DFT results

r2SCAN predicts that zinc-blende AlAs in F-43m has a minimum surface energy among terminations of the (001) plane of 1.209 J/m2.
r2SCAN gives cubic In2Pd in Fm-3m, #225 a minimum surface energy among terminations of the (001) plane of 0.734 J/m2.
r2SCAN gives hexagonal Ti4SiN3 in P6_3/mmc, #194 (face: (0 0 1)) a minimum surface energy among terminations of the (001) plane of 2.42 J/m2 and a work function Φ of the (001) surface (lowest-energy termination) of 5.18 eV.
r2SCAN gives tetragonal MgCu2GeTe4 in I-42m, #121 a minimum surface energy among terminations of the (001) plane of 0.269 J/m2.
r2SCAN predicts that hexagonal Hf3AlN2 in P6_3/mmc, #194 (face: (0 0 1)) has a minimum surface energy among terminations of the (001) plane of 1.96 J/m2 and a work function Φ of the (001) surface (lowest-energy termination) of 4.01 eV.
r²SCAN+rVV10 predicts that stannite-type GaZn2CuSe4 has a minimum surface energy among terminations of the (001) plane of 0.674 J/m2.
r²SCAN+rVV10 gives cubic ordered Mg0.75Zn0.25Se in P-43m, #215 a minimum surface energy among terminations of the (001) plane of 0.639 J/m2.
r²SCAN+rVV10 gives cubic calcium pyrotantalate in Fd-3m, #227 a minimum surface energy among terminations of the (001) plane of 1.523 J/m2.
r²SCAN+rVV10 predicts that tetragonal La5PSe4 in I4/mmm, #139 (face: (0 0 1)) has a minimum surface energy among terminations of the (001) plane of 0.61 J/m2 and a work function Φ of the (001) surface (lowest-energy termination) of 2.48 eV.
r²SCAN+rVV10 predicts that tetragonal AgSrSF in P4/nmm, #129 has a minimum surface energy among terminations of the (001) plane of 1.085 J/m2.
r²SCAN+rVV10 predicts that MAX-phase InZr2N (face: (0 0 1)) has a minimum surface energy among terminations of the (001) plane of 1.52 J/m2 and a work function Φ of the (001) surface (lowest-energy termination) of 4.07 eV.
r²SCAN+rVV10 predicts that tetragonal yttrium oxytelluride in I4/mmm, #139 has a minimum surface energy among terminations of the (001) plane of 0.886 J/m2.
r²SCAN+rVV10 gives CuZn2InSe4 in I-42m a minimum surface energy among terminations of the (001) plane of 0.642 J/m2.
PBEsol gives tetragonal NbZrSb in I4/mmm, #139 (face: (0 0 1)) a minimum surface energy among terminations of the (001) plane of 1.11 J/m2.